Simulation summary

2 QL α-In₂Se₃ film (octahedral sides out, tetrahedral sides in) sheared from AcBbA BcCaB to AcBbA CaAbC stacking order, under +4% biaxial strain, stacking listed bottom to top, anions in uppercase
functional: HSE06-D3(BJ) on r2SCAN+rVV10 geometries
remark: not checked against measurements
shift in the vacuum electrostatic potential step, Δ(V_above − V_below): -65.7 mV
half the magnitude of the change in 2D out-of-plane polarization on switching: 0.291 pC/m

bilayer of WSSe (S-W-Se from the bottom) sliding from AbA BaB to AbA CbC stacking, stacking notation starts at the bottom, capitals mark anions
functional: HSE06-D3(BJ) on r2SCAN+rVV10 geometries
remark: not checked against measurements
shift in the vacuum electrostatic potential step, Δ(V_above − V_below): -11.0 mV
half the magnitude of the change in 2D out-of-plane polarization on switching: 0.049 pC/m